Computed values

[r2SCAN] defect-free O site near the all-amorphous interface of SiO2 on InGaZnO4, atomistic model 2, 4.4 Å into the amorphous InGaZnO4 from interface 2, total charge +1, reaction: O-H → H on another O, sought towards the channel's middle (remark: one path at one site in one model; the end is hardly a minimum; only H's modes are counted, with one too many at the saddle; not checked against measurements): ZPE(TS) − ZPE(initial state), H isotope = -0.114 eV, zero-point vibrational energy (ZPVE) correction to the forward barrier height, deuterium case = -0.081 eV, zero-point contribution to the barrier of the back reaction with hydrogen = -0.096 eV, zero-point vibrational energy correction to the reverse activation barrier, deuterium isotope = -0.068 eV, reaction-energy shift from zero-point motion for ¹H = -0.019 eV, ΔZPE of reaction for D = -0.013 eV
[r2SCAN] a C dangling bond (backed by three C, a C on a Si site of the top layer) near the interface of SiO2 on the polar faces of 4H-SiC (model 4), 0.9 Å into the 4H-SiC from interface 1, the Si face, (0001), of 4H-SiC against SiO2, total charge 0, reaction: C-H → bare C + H on a nearby anion (remark: one path at one site in one model; the products have a lower arrangement; only H's modes are counted, with one too many at the saddle; the same calculation in HSE06 missed its lab check): ZPE(TS) − ZPE(initial state), H isotope = -0.074 eV, zero-point vibrational energy (ZPVE) correction to the forward barrier height, deuterium case = -0.052 eV, zero-point contribution to the barrier of the back reaction with hydrogen = -0.056 eV, zero-point vibrational energy correction to the reverse activation barrier, deuterium isotope = -0.039 eV, reaction-energy shift from zero-point motion for ¹H = -0.018 eV, ΔZPE of reaction for D = -0.013 eV